DFT results

GGA-PBEsol run on Cs2CuScCl6 in P-3m1, on the lattice of Cs2CuAlCl6 (remark: without LO-TO splitting) finished: maximum zone-center phonon frequency (no LO-TO splitting) = 308 cm^-1
GGA-PBEsol run on molybdenum mononitride in P6_3/mmc, -1% (0001) biaxial strain finished: perpendicular strain ε_⊥ along the (0001) normal = 0.521 %